* Pt(111) (clean surface), ordered monolayer of the phosphonic acid C8H19O3P (R-PO(OH)2 → RPO3* + H2, R = octyl), coverage 5 molecules nm⁻², 1 per surface cell: rev-vdW-DF2 (remark: this kind of calculation missed its lab check; such tilts were far too large) off-normal tilt of the molecular chains 34 deg
* hydroxylated m-HfO2(-111) slab with 2.3 singly coordinated and 2.3 bridge-bonded OH groups per nm² of surface, C atom (in C12H14Hf; bonded to 3 C and Hf; C-C 1.41 to 1.49 Å, C-Hf 2.62 Å) of the adsorbed product of the step O-H* + O-Hf(MeCp)2(OMe)* → (O)2Hf(MeCp)2* + MeOH (earlier: Hf(MeCp)2Me(OMe) binds at O-H and loses Me as CH4), adsorbed at a surface density of 0.76 × 10¹⁴ per cm²: HSE06 ΔSCF on r2SCAN+rVV10 geometries (remark: not checked against measurements; the product may have lower forms) core-level C 1s binding-energy shift (relative to C bonded to 3 C and Hf in gaseous Hf(MeCp)2Me(OMe)) -0.15 eV
* adsorbate-free Mo (110) facet, P atom (bonded to 3 O and C) of intact adsorbed BuPO3H2, adsorbed at a surface density of 0.65 × 10¹⁴ per cm²: r2SCAN+rVV10 shortest P-O bond distance 1.53 Å, P-O bond length (max) 1.56 Å, bond distance R(P–C) 1.77 Å, height along the surface normal, measured from the adsorbate-free slab's topmost heavy atom 3.2 Å
* AlN (aluminum nitride), defect pair of a substitutional Hf impurity at the Al site and a substitutional Y impurity at the Al site (Hf_Al–Y_Al), most stable configuration of each charge state: r2SCAN (remark: its two charges lie on unlike sites or axes; not checked against measurements) acceptor level (0/−) above Ev 4.55 eV, pressure coefficient of ε(0/-1) − EV 3 meV/GPa, d(EC − ET)/dp, 0/-1 level 39 meV/GPa